DFT results

Task: estimate the DFT-r2SCAN result for the MgZr3N4(001) surface (space group I4/mmm).
Answer: surface energy 1.5 J/m2